Calculated properties

crystal & system & method & remark & result \\
\hline
InAs (space group F-43m) doped with 5.6×10²⁰ cm⁻³ Hg occupying 3.12% of the In sublattice & periodic array of neutral dopants, at the undoped r2SCAN+rVV10 lattice & r2SCAN & the same calculation in HSE06 missed its lab check & spin-orbit correction to the optical mass of the rigid-band host at equal hole concentration 24 % \\
Si3Ge (P-4m2) with Tl on 1.04% of the Si sites (3.8×10²⁰ cm⁻³) & ordered alloy, periodic array of neutral dopants, site beside 2 Si and 2 Ge, at the undoped r2SCAN lattice, site symmetry mm2 & r2SCAN & the same calculation in HSE06 missed its lab check; another form is close in energy, and other methods may prefer it & spin-orbit correction to the optical mass of the rigid-band host at equal hole concentration 8 % \\
MgZnO2 (Pmc21) with Mo on 6.25% of the Mg sites (1.3×10²¹ cm⁻³) & ordered alloy, periodic array of neutral dopants, at the undoped r2SCAN lattice, site symmetry 1 & r2SCAN & the same calculation in HSE06 missed its lab check; another form is close in energy, and other methods may prefer it & spin-orbit-induced relative change in m*$_{opt}$ of the undoped host at equivalent rigid-band electron doping 0.0 % \\
2H-MoS2 (P63/mmc) with Re on 2% of the Mo sites (3.7×10²⁰ cm⁻³) & bulk layered crystal, periodic array of neutral dopants, at the undoped r2SCAN+rVV10 lattice & r²SCAN on r²SCAN+rVV10 geometries & the same calculation in HSE06 missed its lab check & spin-orbit-induced relative change in m*$_{opt}$ of the undoped host at equivalent rigid-band electron doping 0.0 % \\